Compound & Symmetry & Case & Theory & Result \\
\hline
Al4 Fe5 Mn1 & C2/m & - & r²SCAN & formation energy -0.2 eV atom⁻¹ \\
Au5 Cu9(0001) slab & R$\bar{3}$m & - & r²SCAN & work function 4.5 eV \\
Ca7 Ga3 N2(001) slab & Cmmm & - & r2SCAN+rVV10 & E$_{surf}$ 0.9 J m-2 \\
HfRh & Pm-3m & (110) surface & RPA, on RPBE's structures & E$_{ads}$^RPA(CO) -1.22 eV \\
Ag8 Ga7 O16 Sc1 & C2/m & - & r2SCANh & formation energy -1.6 eV atom⁻¹ \\
As1 Ga8 Sb7(110) slab & F$\bar{4}$3m & - & r2SCAN+rVV10 & E$_{surf}$ 0.7 J m-2 \\
Bi1 In1 Sn2 & Pmmn & - & r2SCAN+rVV10 & mean energy for a set of vacant lattice sites 0.63 eV \\
Ge7 In1 Sc16 Se32 & P$\bar{4}$3m & - & r²SCAN & elastic shear modulus 9 GPa; Young's modulus of elasticity 26 GPa \\
N1 Si1 Ti3 & Cmcm & elements: metals & r²SCAN & formation energy of the most stable exchange antisite pair 5.31 eV \\
Mg1 O2 Zn1 & R$\bar{3}$m & - & r2SCAN+rVV10 & atomic volume 9 Å³ per atom \\
Ag2 Se1 Sn1 Te2 & Cmc2$_{1}$ & - & a search for surface states (r2SCAN+rVV10) & theoretical intrusion of empty surface bands into the bulk gap 0.00 eV; theoretical extent of occupied surface states into the band gap 0.00 eV; theoretical total extent of surface states into the band gap 0.00 eV \\
alpha-NaFeO2-type KBiS$_{2}$ & - & - & HSE06 with spin-orbit coupling & minimum direct gap minus fundamental gap from HSE06 with spin-orbit coupling 0.34 eV; HSE06 band gap reduction due to spin-orbit coupling 0.58 eV \\
C3 P1 Ti4 & R$\bar{3}$m & - & r²SCAN & magnetization M 0.0 Bohr magnetons per atom \\
Co1 Er1 Sn1 & Pnma & - & r2SCAN, from the Fermi surface & mean plasma frequency 1.53 eV \\
Co5 Sc6 & Immm & - & r2SCAN, with the LDA for the positron & defect-free positron lifetime τ$_{bulk}$ 172 ps \\
Cd7 Te8 Zn1 & F$\bar{4}$3m & Ge$_\text{Te}$ center & r2SCAN+rVV10, against HSE06's band edges & position of the defect's donor level below E$_{CBM}$ 1.54 eV; defect emission peak energy 0.09 eV; classical barrier for nonradiative carrier capture 0.01 eV \\
Cd2 S1 Se1 & P3m1 & - & r2SCAN+D4 & atomic volume 27 Å³ per atom \\
O4 Sn3 & P2$_{1}$/c & - & r²SCAN & high-frequency dielectric constant 5.61 \\
Ga1 Ni1 Rh1 & P$\bar{3}$m1 & - & r²SCAN & magnetization M 0.0 Bohr magnetons per atom \\
Ag1 Ba8 N8 O16 Ta7 & P4mm & - & r²SCAN & density ρ 8.23 g cm⁻³; atomisation energy per atom 6.29 eV atom⁻¹ \\
Pb3GeTe4 & P4/mmm & - & r2SCAN+rVV10 & elastic shear modulus 30 GPa; Young's modulus of elasticity 73 GPa \\
B3 Mo1 Ta1(131) slab & Cmcm & - & the study of adsorption in HSE06+D4 (starting from r2SCAN's structures) & H adsorption energy (HSE06+D4) -0.44 eV; S adsorption energy (HSE06+D4) -2.35 eV; HSE06-D4 adsorption energy of H relative to that of S 1.91 eV \\
Pd3S4 & Fd-3m & (310) surface & RPBE & E$_{surf}$ 0.4 J m-2 \\
Ga2 Ru1(111) slab & Fddd & - & band alignment in G0W0 (on r2SCAN's bands) & G₀W₀ ionisation potential (IP) 4.57 eV; depth of the G0W0 quasiparticle conduction band edge below the vacuum level 4.01 eV \\